| formula | space group | theory | result |
|---|---|---|---|
| Ni<sub>6</sub>Sc<sub>2</sub>Si | P-3m1 | DFT (r2SCAN) | electrons per atom (filled shells, Sc 3d) 1.9; band centre from the Fermi level (filled shells, Sc 3d) -2.46 eV; electrons per atom (filled shells, Ni 3d) 8.9; band centre from the Fermi level (filled shells, Ni 3d) -2.03 eV; electrons per atom (filled shells, Si 3p) 3.2; band centre from the Fermi level (filled shells, Si 3p) -4.34 eV |
| Au<sub>2</sub>CuLa<sub>8</sub> | C2/m | DFT (r2SCAN) | electrons per atom (filled shells, Au 5d) 9.4; band centre from the Fermi level (filled shells, Au 5d) -4.98 eV |
| ordered Sc<sub>3</sub>Te<sub>0.5</sub>Se<sub>1.5</sub> | P2<sub>1</sub>/m | DFT (r2SCAN) | electrons per atom (filled shells, Sc 3d) 2.0; band centre from the Fermi level (filled shells, Sc 3d) -2.04 eV; electrons per atom (filled shells, Te 5s) 1.6; band centre from the Fermi level (filled shells, Te 5s) -12.96 eV; electrons per atom (filled shells, Te 5p) 4.5; band centre from the Fermi level (filled shells, Te 5p) -4.70 eV |
| Rh4Si3As | Pm | DFT (r2SCAN) | electrons per atom (filled shells, Rh 4d) 8.3; band centre from the Fermi level (filled shells, Rh 4d) -3.14 eV; electrons per atom (filled shells, Si 3p) 2.6; band centre from the Fermi level (filled shells, Si 3p) -4.08 eV; electrons per atom (filled shells, As 4s) 1.6; band centre from the Fermi level (filled shells, As 4s) -12.15 eV |
| Ce2NiN2 | I4/mmm | DFT (r2SCAN) | electrons per atom (filled shells, Ce 5d) 1.8; band centre from the Fermi level (filled shells, Ce 5d) -3.02 eV; electrons per atom (filled shells, Ce 4f) 1.0; band centre from the Fermi level (filled shells, Ce 4f) -0.91 eV; electrons per atom (filled shells, Ni 3d) 8.7; band centre from the Fermi level (filled shells, Ni 3d) -2.02 eV |
| MnN<sub>2</sub>S<sub>2</sub> | P-1 | r2SCAN+rVV10 | electrons per atom (filled shells, Mn 3d) 5.2; band centre from the valence band top (filled shells, Mn 3d) -3.63 eV; electrons per atom (filled shells, N 2p) 3.0; band centre from the valence band top (filled shells, N 2p) -6.40 eV; electrons per atom (filled shells, S 3p) 4.5; band centre from the valence band top (filled shells, S 3p) -3.16 eV |
| Al<sub>5</sub>TlAc<sub>5</sub> | P-6m2 | DFT (r2SCAN) | electrons per atom (filled shells, Tl 6p) 2.1; band centre from the Fermi level (filled shells, Tl 6p) -1.28 eV; electrons per atom (filled shells, Al 3p) 2.1; band centre from the Fermi level (filled shells, Al 3p) -2.80 eV |
| TiV7 | R-3m | DFT (r2SCAN) | electrons per atom (filled shells, Ti 3d) 3.0; band centre from the Fermi level (filled shells, Ti 3d) -1.43 eV; electrons per atom (filled shells, V 3d) 4.0; band centre from the Fermi level (filled shells, V 3d) -1.50 eV |
| Tl2Ni3PtS6 | P-3m1 | DFT (r2SCAN) | electrons per atom (filled shells, Tl 6s) 1.9; band centre from the valence band top (filled shells, Tl 6s) -4.99 eV; electrons per atom (filled shells, Tl 6p) 1.0; electrons per atom (filled shells, Ni 3d) 8.7; band centre from the valence band top (filled shells, Ni 3d) -1.68 eV; electrons per atom (filled shells, Pt 5d) 8.2 |
| CHCuN<sub>7</sub> | P2<sub>1</sub>2<sub>1</sub>2<sub>1</sub> | r2SCAN+rVV10 | electrons per atom (filled shells, H 1s) 0.7; band centre from the valence band top (filled shells, H 1s) -7.71 eV |
| Ca5Co2N6 | C2/c | DFT (r2SCAN) | electrons per atom (filled shells, Co 3d) 7.1; band centre from the valence band top (filled shells, Co 3d) -4.14 eV; electrons per atom (filled shells, N 2p) 4.5; band centre from the valence band top (filled shells, N 2p) -2.73 eV |
| PdY<sub>2</sub>Ge<sub>3</sub> | P6/mmm | DFT (r2SCAN) | electrons per atom (filled shells, Y 4d) 2.0; band centre from the Fermi level (filled shells, Y 4d) -2.66 eV; electrons per atom (filled shells, Pd 4d) 9.3; band centre from the Fermi level (filled shells, Pd 4d) -3.93 eV; electrons per atom (filled shells, Ge 4s) 1.3; band centre from the Fermi level (filled shells, Ge 4s) -9.58 eV |
| Al<sub>3</sub>K<sub>4</sub>Si<sub>3</sub>O<sub>12</sub>Cl sodalite | - | DFT (r2SCAN) | electrons per atom (filled shells, K 3p) 6.0; band centre from the valence band top (filled shells, K 3p) -10.98 eV; electrons per atom (filled shells, Al 3p) 0.7; band centre from the valence band top (filled shells, Al 3p) -3.42 eV; electrons per atom (filled shells, Si 3p) 0.9; band centre from the valence band top (filled shells, Si 3p) -3.86 eV |
| ZnAgCsS<sub>2</sub> | Cmme | r2SCAN+rVV10 | electrons per atom (filled shells, S 3p) 5.2; band centre from the valence band top (filled shells, S 3p) -2.33 eV |
| Al<sub>2</sub>AuPdSr | P4/nmm | DFT (r2SCAN) | electrons per atom (filled shells, Pd 4d) 9.4; band centre from the Fermi level (filled shells, Pd 4d) -3.62 eV; electrons per atom (filled shells, Au 5d) 9.7; band centre from the Fermi level (filled shells, Au 5d) -5.28 eV; electrons per atom (filled shells, Al 3p) 2.3; band centre from the Fermi level (filled shells, Al 3p) -2.80 eV |
| YScGa | P-62m | DFT (r2SCAN) | electrons per atom (filled shells, Ga 4p) 2.8; band centre from the Fermi level (filled shells, Ga 4p) -1.42 eV |
| C<sub>12</sub>H<sub>14</sub>N<sub>4</sub>S<sub>2</sub> | P-1 | r2SCAN+rVV10 | electrons per atom (filled shells, C 2p) 2.8; band centre from the valence band top (filled shells, C 2p) -5.34 eV; electrons per atom (filled shells, H 1s) 0.7; band centre from the valence band top (filled shells, H 1s) -5.78 eV; electrons per atom (filled shells, N 2p) 3.6; band centre from the valence band top (filled shells, N 2p) -4.01 eV |
| Fe<sub>2</sub>LuO<sub>4</sub> | Pm | r2SCAN+U | electrons per atom (filled shells, Lu 5d) 1.2; band centre from the valence band top (filled shells, Lu 5d) -4.16 eV; electrons per atom (filled shells, Lu 4f) 14; band centre from the valence band top (filled shells, Lu 4f) -2.85 eV; electrons per atom (filled shells, Fe 3d) 5.9; band centre from the valence band top (filled shells, Fe 3d) -5.11 eV |
| Zn<sub>2</sub>RhGe | P6<sub>3</sub>/mmc | DFT (r2SCAN) | electrons per atom (filled shells, Rh 4d) 8.6; band centre from the Fermi level (filled shells, Rh 4d) -3.12 eV; electrons per atom (filled shells, Zn 3d) 10; band centre from the Fermi level (filled shells, Zn 3d) -7.52 eV; electrons per atom (filled shells, Ge 4s) 1.5; band centre from the Fermi level (filled shells, Ge 4s) -9.36 eV |
| Li<sub>6</sub>HoB<sub>3</sub>O<sub>9</sub> | P2<sub>1</sub>/c | DFT (r2SCAN) | electrons per atom (filled shells, Ho 5d) 1.2; band centre from the valence band top (filled shells, Ho 5d) -3.13 eV; electrons per atom (filled shells, B 2p) 1.1; band centre from the valence band top (filled shells, B 2p) -4.23 eV; electrons per atom (filled shells, O 2p) 5.1; band centre from the valence band top (filled shells, O 2p) -2.54 eV |
| Al<sub>4</sub>Pt<sub>3</sub>PdLa<sub>2</sub> | P-4m2 | DFT (r2SCAN) | electrons per atom (filled shells, La 5d) 2.1; band centre from the Fermi level (filled shells, La 5d) -2.59 eV; electrons per atom (filled shells, La 4f) 0.2; band centre from the Fermi level (filled shells, La 4f) -2.11 eV; electrons per atom (filled shells, Pd 4d) 9.3; band centre from the Fermi level (filled shells, Pd 4d) -3.64 eV |
| Al<sub>4</sub>Mg<sub>4</sub>Y<sub>5</sub> | I4/m | DFT (r2SCAN) | electrons per atom (filled shells, Y 4d) 2.0; band centre from the Fermi level (filled shells, Y 4d) -1.35 eV; electrons per atom (filled shells, Al 3p) 3.0; band centre from the Fermi level (filled shells, Al 3p) -1.63 eV |
| In<sub>2</sub>CoLa<sub>6</sub>N | P-1 | DFT (r2SCAN) | electrons per atom (filled shells, La 5d) 2.0; band centre from the Fermi level (filled shells, La 5d) -1.63 eV; electrons per atom (filled shells, La 4f) 0.2; band centre from the Fermi level (filled shells, La 4f) -1.44 eV; electrons per atom (filled shells, Co 3d) 7.9; band centre from the Fermi level (filled shells, Co 3d) -1.95 eV |
| SnOF<sub>2</sub> | Pca2<sub>1</sub> | r2SCAN+rVV10 | electrons per atom (filled shells, F 2p) 5.6; band centre from the valence band top (filled shells, F 2p) -2.21 eV |